Computed values

crystal  symmetry  case  method  remark  specific surface energy [J/m²]
CoCuGeSi  Pmc21  (010) surface, 11.5 Å film  PBEsol  -  1.72
ordered HgS0.5Se0.5(11-20) slab  P3m1  film thickness 6.4 Å  PBEsol  -  0.22
TlI  Fm-3m  (001) surface, 10.7 Å film  SCAN  doubtful: it includes the strain energy of another functional's geometry  0.10
alpha-CdSO4  Pmn21  (100) surface, 13.1 Å film  PBE+D3(BJ)  doubtful: it includes the strain energy of another functional's geometry  0.64
ordered CdS0.6Te0.4(100) slab  I-4m2  film thickness 4.4 Å  PET-OMat-S (machine-learned potential)  -  0.21
CoNiSi2(110) slab  Pmc21  film thickness 11.0 Å  PBE  -  1.74
AlCoNi(110) slab  F-43m  film thickness 3.9 Å  PBE  -  1.40
β-Pt2Si(10-10) slab  -  film thickness 16.9 Å  LDA  doubtful: it includes the strain energy of another functional's geometry  2.10
Hf2TiC3  P-3m1  (10-10) surface, 5.5 Å film  PBEsol  -  4.08
GeMoSi(110) slab  I4mm  film thickness 11.5 Å  optB88-vdW  doubtful: it includes the strain energy of another functional's geometry  1.98
HfReS2Te2(110) slab  Imm2  film thickness 15.8 Å  WC  doubtful: it includes the strain energy of another functional's geometry  0.53
CoFe2Mn(110) slab  P4mm  film thickness 3.9 Å  MEAM (force field)  -  1.93
CoTa2(101) slab  I4/mcm  film thickness 5.8 Å  PET-OMat-S (machine-learned potential)  -  2.64
zinc-blende CdSe(110) slab  -  film thickness 4.3 Å  SevenNet-l3i5 (machine-learned potential)  -  0.22
ordered W0.5Mo0.5Ge0.5Si1.5(010) slab  Amm2  film thickness 6.8 Å  SCAN  doubtful: it includes the strain energy of another functional's geometry  2.31
CoGeNiSi3(11-20) slab  R3m  film thickness 3.8 Å  SevenNet-0 (machine-learned potential)  -  1.00
ordered Mg0.5Cd0.25Zn0.25O(010) slab  Cm  film thickness 6.7 Å  MACE-MPA-0 (machine-learned potential)  -  0.98
ordered Ga0.6Al0.4P0.6As0.4(100) slab  Imm2  film thickness 7.8 Å  SevenNet-l3i5 (machine-learned potential)  -  0.71
AgBrClNa(11-20) slab  R3m  film thickness 4.1 Å  PBE  -  0.11
PdPtSi(100) slab  I-4m2  film thickness 6.0 Å  vdW-DF-cx  doubtful: it includes the strain energy of another functional's geometry  1.65
Co2C  Pnnm  (001) surface, 4.2 Å film  MACE-MPA-0 (machine-learned potential)  -  2.37
ordered Mg0.5Hg0.5S(11-20) slab  R3m  film thickness 6.2 Å  PBE  -  0.37
AlTi(11-20) slab  P-6m2  film thickness 8.5 Å  r2SCAN  doubtful: it includes the strain energy of another functional's geometry  1.59
Al2Bi3Ga(010) slab  Imm2  film thickness 20.2 Å  r2SCAN  -  0.50